Computed values

Task: estimate the RPBE result for interstitial N at the Σ3 (111)[1-10] symmetric tilt grain boundary in CsCl-type RuAl (1.62 solute atoms per nm²) (remark: not checked against measurements; the solute's site lies off the boundary plane).
Answer: E_seg at the most stable site vs. the same site type in bulk RuAl (negative if bound) 0.16 eV